First-principles data

Compound & Symmetry & Case & Theory & Result \\
\hline
2H-Ge$_{0.5}$Si$_{0.5}$ & - & (10$\bar{1}$0) surface plane, sites: 1 & RPA, on RPBE's structures & RPA adsorption energy of CO -0.23 eV \\
NaAl3 & P63/mmc & (10-10) surface & r2SCAN & WF 3.49 eV \\
barium vanadium oxide (Ba$_{2}$V$_{2}$O$_{5}$) & P4/mmm & - & r2SCAN & net spin moment 0.00 Bohr magnetons per atom \\
CsRbCd2Cl6 & Pmn21 & (110) surface & r2SCAN+rVV10 & E$_{surf}$ 0.38 J m-2 \\